Computed values

monoclinic Nb₂Mo₃ [C2/m, No. 12] by PET-MAD-S 1.6 (machine-learned potential) (remark: without LO-TO splitting) → highest zone-center phonon 204 cm-1
orthorhombic TiVSi₄ [Amm2, No. 38] by MACE-MPA-0 (machine-learned potential) (remark: without LO-TO splitting) → highest zone-center phonon 418 cm-1
orthorhombic NbWMoSi₆ [Fmm2, No. 42] by DFT-PBEsol (remark: without LO-TO splitting) → highest zone-center phonon 413 cm-1
rhombohedral InGaAl₂Sb₄ [R3m, No. 160] by DFT-PBEsol (remark: without LO-TO splitting) → highest zone-center phonon 319 cm-1
orthorhombic TaNbAsP [Imm2, No. 44] by DFT-PBE (remark: without LO-TO splitting) → highest zone-center phonon 371 cm-1
HfZr2CN2 [Imm2] by PET-OMAD-S (machine-learned potential) (remark: without LO-TO splitting) → highest zone-center phonon 605 cm-1
trigonal In₂AlAs₂Sb [P3m1, No. 156] by DFT-PBEsol (remark: without LO-TO splitting) → highest zone-center phonon 306 cm-1
AlInCO [P3m1] by MACE-MPA-0 (machine-learned potential) (remark: without LO-TO splitting) → highest zone-center phonon 687 cm-1